Simulation summary

Compound  Space group  Case  Method  Remark  Result
Fe$_3$Pd$_5$  P4/mmm  -2.4% uniaxial strain along [100]  PET-OMat-S (machine-learned potential)  -  E$_{strain}$ 8.836 meV per atom; uniaxial stress σ (positive in tension) -6.936 GPa
TaNbSn4  I422  +4.5% biaxial strain in the (110) plane  SevenNet-l3i5 (machine-learned potential)  -  E$_{strain}$ 39.66 meV per atom; mean biaxial stress (tension positive) 5.565 GPa
Ga2S2Te  I41md  -0.5% uniaxial strain along [100]  DFT-PBEsol  -  E$_{strain}$ 0.147 meV per atom; uniaxial stress σ (positive in tension) -0.273 GPa
MgPd$_3$Cu$_2$  P-3m1  +3% biaxial strain in the (10-10) plane  DFT (LDA)  -  E$_{strain}$ 16.83 meV per atom; mean biaxial stress (tension positive) 6.668 GPa
AgCuS  Cmcm  -2% biaxial strain in the (001) plane  PBEsol+D3  doubtful: it relaxed to a cell whose proportions differ from the given one's by over 8%  E$_{strain}$ 7.801 meV per atom; mean biaxial stress (tension positive) -4.000 GPa
ordered ZnS$_{0.5}$Se$_{0.5}$  Cm  +0.5% uniaxial strain along [100]  MACE-MPA-0 (machine-learned potential)  -  E$_{strain}$ 0.142 meV per atom; uniaxial stress σ (positive in tension) 0.412 GPa
Ti$_3$TaC$_2$N$_2$  R-3m  +1.5% biaxial strain in the (10-10) plane  GFN1-xTB (tight binding)  -  E$_{strain}$ 5.727 meV per atom; mean biaxial stress (tension positive) 6.344 GPa
In$_5$GaP$_3$Sb$_3$  P3m1  -1.2% uniaxial strain along [0001]  PET-MAD-S 1.6 (machine-learned potential)  -  E$_{strain}$ 1.169 meV per atom; uniaxial stress σ (positive in tension) -1.067 GPa